Calculated properties

compound; space group; case; functional; result; measured
intermetallic WRuIrCo; Pmmm; -; GGA-PBEsol; "D(E) averaged from about 0.2 eV below to about 0.2 eV above EF 0.517 states/eV per atom; average band velocity magnitude at EF 4.760 10⁵ m/s; VRH shear modulus G 204.5 GPa; isotropic Young's modulus in the Voigt–Reuss–Hill (VRH) scheme 512.2 GPa; polycrystalline Poisson's ratio ν (Hill average) 0.252; longitudinal wave speed cL in a polycrystal 6.057 km/s"; -
ordered Cd0.5Zn0.5O; P3m1; -; GGA-PBEsol; K0 117 GPa; -
W2CrO9 (tungsten chromium oxide); P4/mmm; lattice fixed to that of W2MoO9; GGA-PBEsol; "D(E) averaged from about 0.4 eV below to about 0.4 eV above EF 0.397 states/eV per atom; spin polarization near the Fermi level -14.56 %; largest local magnetic moment (spin contribution) 0.173 μB"; -
ordered Hf0.5Zr0.5C; R-3m; under biaxial strain of +2% in the (0001) plane; LDA; calculated band-gap energy 0.00 eV; -
ordered Ge2.5Si0.5N4; I-4; -; r²SCAN; "cell parameter a 6.764 Å; unit-cell edge length c 6.709 Å; crystallographic density Dx 5.445 g/cm3; average nearest-neighbor distance 1.804 Å; minimum distance from N to its nearest neighbors 1.753 Å; distance from nitrogen to the furthest atom in its first coordination sphere 1.860 Å"; -
ordered InTe0.5Se0.5; -; atomically thin sheet, biaxial strain ε∥ = +1%; HSE; ionization potential 5.60 eV; -
Bi3SbTe6; -; atomically thin sheet, biaxial strain ε∥ = +1.6%; LDA; "E_strained − E_unstrained 4.034 meV per atom; mean normal membrane stress (tension positive) 1.208 N/m"; -
Mg2Cd2P2BrCl; C2; +1.5% uniaxial deformation along [010]; HSE06@PBE; calculated direct gap Eg,dir 2.693 eV; -
Tm3Cr7Si2 (thulium chromium silicide); P63/mmc; -; GGA-PBE; V/N 15.4 Å³/atom; -
TiNi (titanium nickelide); P4/nmm; under biaxial strain of +2% in the (001) plane; GGA-PBEsol; "cell parameter a 3.123 Å; unit-cell edge length c 5.506 Å; crystallographic density Dx 6.591 g/cm3; average nearest-neighbor distance 2.489 Å; minimum distance from Ti to its nearest neighbors 2.489 Å; distance from titanium to the furthest atom in its first coordination sphere 3.123 Å"; unstrained TiNi (phase not stated): density = 6.5 g/cm³ (shape-memory alloy)
NaTiNBr; R3m; +3% biaxial strain in the (0001) plane; GGA-PBEsol; V/N 16.6 Å³/atom; -
intermetallic K6NiBi5; Pmmn; -; GGA-PBE; formation energy -0.28 eV atom⁻¹; -